| crystal | space group | functional | N–H nearest-neighbor distance [angstrom] | C–N nearest-neighbor distance [angstrom] | B–H nearest-neighbor distance [angstrom] | Na–N nearest-neighbor distance [angstrom] | H–I nearest-neighbor distance [angstrom] |
|---|---|---|---|---|---|---|---|
| rhombohedral NaB$_6$C$_6$N$_{12}$H$_{30}$I | R$\bar{3}$, no. 148 | r²SCAN+rVV10 | 1.02 | 1.16 | 1.21 | 2.43 | 2.67 |